HSE06 predicts that monoclinic AgCu4Zn8 (space group C2/m, no. 12) has a DOS near EF (about ±0.4 eV) of 0.176 states/eV per atom.